{"compound": "Au8Ga3Sn2", "space_group": "C2/m", "system": "Zn substituting for Ga (8-fold site), 1 in 6", "method": "DFT (r2SCAN)", "electronic density of states near the Fermi level (within about 0.4 eV) [states/eV per atom]": 0.301}
{"compound": "Zr5S8", "space_group": "R-3m", "system": "Te substituting for S (4-fold site), 1 in 32", "method": "DFT (r2SCAN)", "remark": "doubtful: the cells may differ in a second way, such as a distortion that only some of them made, so their differences needn't come from the stated change", "substitution energy [eV]": 1.74}
{"compound": "Mg5Pd4In4", "space_group": "I4/m", "system": "(110) face, d_slab = 8.6 Å", "method": "vdW-DF2", "remark": "doubtful: it includes the strain energy of another functional's geometry", "surface energy [J m⁻²]": 0.29}
{"compound": "Hf2AlSi2", "space_group": "Immm", "method": "HISS", "electronic density of states near the Fermi level (within about 0.2 eV) [states/eV per atom]": 0.320}
{"compound": "Ni8Ge", "space_group": "I4/mmm", "system": "Fe substituting for Ni (next to 1 Ge and 11 Ni), 1 in 24", "method": "DFT (PBEsol)", "electronic density of states near the Fermi level (within about 0.4 eV) [states/eV per atom]": 1.323, "spin polarisation of the electronic states near the Fermi level [%]": -31.52, "net spin magnetic moment per cell [Bohr magnetons]": 9.837, "highest spin moment of any atom [Bohr magnetons]": 2.687}
{"compound": "Cr3C2", "space_group": "R-3c", "method": "MACE-MPA-0 (machine-learned potential)", "lowest ω_opt(Γ) (< 0 if imaginary) [cm^-1]": 66.76}
{"compound": "HfZrTi2N4", "space_group": "R-3m", "system": "(11-20) face, d_slab = 6.2 Å", "method": "PET-OMat-S (machine-learned potential)", "surface energy [J m⁻²]": 2.44}
{"compound": "TiMnFeCo", "space_group": "F-43m", "system": "(110) surface, 6.1 Å film", "method": "DFT (PBEsol)", "remark": "doubtful", "electronic density of states near the Fermi level (within about 0.2 eV) [states/eV per atom]": 0.931, "spin polarisation of the electronic states near the Fermi level [%]": 12.91, "highest spin moment of any atom [Bohr magnetons]": 3.161}
{"compound": "Ta2Mo3", "space_group": "R-3m", "system": "neutral Ta-on-Mo antisite (next to 4 Mo and 4 Ta), 35 atoms per supercell", "method": "DFT (r2SCAN)", "electronic density of states near the Fermi level (within about 0.4 eV) [states/eV per atom]": 0.500}
{"compound": "In4AlP2Sb3", "space_group": "C2", "system": "(100) face, d_slab = 4.9 Å", "method": "DFT (PBEsol)", "surface energy [J m⁻²]": 0.70}
{"compound": "Si", "space_group": "P2_1/m", "system": "neutral single vacancy (site 1 of 9), 36-atom simulation cell, with respect to the elemental phases", "method": "DFT (r2SCAN)", "remark": "doubtful: the cell, or its vacuum, may be too small for this result", "E_form [eV]": 2.30}
{"compound": "VSb3Se8", "space_group": "R-3m", "method": "rVV10", "net magnetization [μB per atom]": 0.10}